Calculated properties

compound & functional & result \\
\hline
the reaction CH3CHCH* → CH3CCH* + H* on Mo(111) & rev-vdW-DF2 & stretched C-H bond length in the TS geometry (bond breaking) 1.47 Å; imaginary frequency of the transition state (magnitude, rigid slab) 755 1/cm; q_ads(TS), net Bader charge -1.36 e; ΔZPE‡ (forward) -0.17 eV \\
the reaction CH2CCH2* → CH2CCH* + H* on Ru(10-11) & rev-vdW-DF2 & stretched C-H bond length in the TS geometry (bond breaking) 1.55 Å; imaginary frequency of the transition state (magnitude, rigid slab) 777 1/cm; q_ads(TS), net Bader charge -0.61 e; ΔZPE‡ (forward) -0.06 eV \\
the reaction CHCHCO* → CCHCO* + H* on Rh(111) & rev-vdW-DF2 & stretched C-H bond length in the TS geometry (bond breaking) 1.58 Å; imaginary frequency of the transition state (magnitude, rigid slab) 792 1/cm; q_ads(TS), net Bader charge -0.65 e; ΔZPE‡ (forward) -0.13 eV \\
reaction of adsorbed cyclo[CCHCHCHCHCH] with adsorbed O to adsorbed cyclo[CCCHCHCHCH] and OH on Ir(111) & rev-vdW-DF2 & stretched C-H bond length in the TS geometry (bond breaking) 2.31 Å; transition-state H–O distance for the bond being formed 0.98 Å; imaginary frequency of the transition state (magnitude, rigid slab) 162 1/cm; q_ads(TS), net Bader charge -0.76 e; ΔZPE‡ (forward) -0.04 eV \\
bond-breaking step that turns adsorbed CH₃C(CH₂)OH into adsorbed CH₃C(CH)OH plus hydrogen adatom on Al/Co-terminated CoAl(110) & rev-vdW-DF2 & stretched C-H bond length in the TS geometry (bond breaking) 1.65 Å; imaginary frequency of the transition state (magnitude, rigid slab) 732 1/cm; q_ads(TS), net Bader charge -0.92 e; ΔZPE‡ (forward) -0.12 eV \\
the reaction CH3N(CH3)CH2C(CH3)O* + O* → CH3N(CH3)CH2C(CH2)O* + OH* on Cu(111) & rev-vdW-DF2 & stretched C-H bond length in the TS geometry (bond breaking) 1.38 Å; transition-state H–O distance for the bond being formed 1.24 Å; imaginary frequency of the transition state (magnitude, rigid slab) 1088 1/cm; q_ads(TS), net Bader charge -1.06 e; ΔZPE‡ (forward) -0.11 eV \\